Calculations on K on Al's site in wurtzite AlN in P63mc (net spin 0 μB at charge 0 and 1 μB at charge -1) with DD-r²SCAN (remark: the spin is unsure; may be a broken-symmetry spin state; such barriers missed their lab check, and real ones can be far lower) yield a ΔE_b for h⁺ capture (Marcus), initial charge state -1 of 0.47 eV.
Calculations on Si-site P adjacent to a Ge vacancy in zinc-blende SiGe (ordered alloy, total magnetic moment 0 μB for q = -1 and 1 μB for q = -2) with DD-r²SCAN (remark: the same atoms are lower as another defect; other motions may carry the capture; such barriers missed their lab check, and real ones can be far lower) yield a ΔE_b for h⁺ capture (Marcus), initial charge state -2 of 1.37 eV.
With r2SCAN, we obtain for substitutional Pt adjacent to the C interstitial in c-silicon (overall spin moment 0 μB when the defect charge is 0, 1 μB when it is -1, metastable arrangement when it is 0) (remark: the same atoms are lower as another defect; a lower electronic state was found; the carrier changes its orbital on the way; such barriers missed their lab check, and real ones can be far lower) a Marcus barrier height for electron trapping at the defect with charge 0 of 0.04 eV.
Calculations on Ge-site Ga in rutile germanium dioxide in #136 (M_tot = 1 μ_B at q = 0, M_tot = 0 μ_B at q = -1) with DD-r²SCAN (remark: the carrier changes its orbital on the way; from an extrapolated curve; such barriers missed their lab check, and real ones can be far lower) yield a Marcus barrier height for electron trapping at the defect with charge 0 of 1.26 eV, a classical hole-capture energy barrier from the crossing of the configuration-coordinate curves, initial charge -1 of 0.04 eV and a ΔE_b for h⁺ capture (Marcus), initial charge state -1 of 0.04 eV.